TASK on r²SCAN geometries gives heavily niobium-doped ZnO (P63mc, 2.78% of the zinc replaced, 1.2×10²¹ dopant atoms/cm³) (periodic array of neutral dopants, at the undoped r2SCAN lattice, site symmetry m, no spin-orbit coupling) (remark: not checked against measurements; another form is close in energy, and other methods may prefer it) a mean energy of the lowest majority-spin Nb d level in the conduction band (above the valence band edge) of 2.98 eV, a bottom of the lowest majority-spin Nb d level in the conduction band (above the valence band edge) of 2.88 eV, a top of the lowest majority-spin Nb d level in the conduction band (above the valence band edge) of 3.06 eV, an occupancy of the lowest majority-spin Nb d level in the conduction band of 99 % and a share on Nb of the lowest majority-spin Nb d level in the conduction band of 76 %.

r2SCAN predicts that heavily doped InGaZnO$_{4}$ (R3m) in which 1.4×10²¹ niobium atoms per cm³ replace 11.1% of the indium atoms (crystal with Ga and Zn in separate layers, periodic array of neutral dopants, at the undoped r2SCAN lattice, site symmetry m, no spin-orbit coupling) (remark: not checked against measurements; another form is close in energy, and other methods may prefer it) has a mean energy of the lowest majority-spin Nb d level in the conduction band (above the valence band edge) of 2.38 eV, a bottom of the lowest majority-spin Nb d level in the conduction band (above the valence band edge) of 2.25 eV, a top of the lowest majority-spin Nb d level in the conduction band (above the valence band edge) of 2.42 eV, an occupancy of the lowest majority-spin Nb d level in the conduction band of 100 % and a share on Nb of the lowest majority-spin Nb d level in the conduction band of 72 %.